Calculated properties

- FeCo2Ga4 in I4/mmm: r2SCAN meta-GGA total magnetic moment per atom 0.03 Bohr magnetons per atom
- Sc2ZrZn in P4/mmm: r2SCAN meta-GGA total magnetic moment per atom 0.00 Bohr magnetons per atom
- Ba2SrAs in R3m: r2SCAN+rVV10 total magnetic moment per atom 0.24 Bohr magnetons per atom
- KAgCoCl5 in C2/c: r2SCAN+U+rVV10 total magnetic moment per atom 0.00 Bohr magnetons per atom
- YFeC2 in Cc: r2SCAN meta-GGA total magnetic moment per atom 0.00 Bohr magnetons per atom
- TiAgZn2 in P4/mmm: r2SCAN meta-GGA total magnetic moment per atom 0.00 Bohr magnetons per atom
- WFe4Al in F-43m: r2SCAN meta-GGA total magnetic moment per atom 1.41 Bohr magnetons per atom
- CsUVBr6 in P312: r2SCAN+U+rVV10 total magnetic moment per atom 0.67 Bohr magnetons per atom
- PuBr2Cl2 in Cmmm: r2SCAN+rVV10 total magnetic moment per atom 0.80 Bohr magnetons per atom
- Fr2KEuBr6 in Fm-3m: r2SCAN+rVV10 total magnetic moment per atom 0.60 Bohr magnetons per atom
- V12FeSi3 in Pmmm: r2SCAN meta-GGA total magnetic moment per atom 0.03 Bohr magnetons per atom
- Ag5CoF8 in I-4: r2SCAN+U total magnetic moment per atom 0.29 Bohr magnetons per atom
- Nb6MoFe in I4/mmm: r2SCAN meta-GGA total magnetic moment per atom 0.00 Bohr magnetons per atom
- FrTiPo2 in C2/c: r2SCAN+rVV10 total magnetic moment per atom 0.00 Bohr magnetons per atom
- ScCr2C2 in Fddd: r2SCAN meta-GGA total magnetic moment per atom 0.00 Bohr magnetons per atom
- NaYbCl4 in P2/c: r2SCAN+rVV10 total magnetic moment per atom 0.00 Bohr magnetons per atom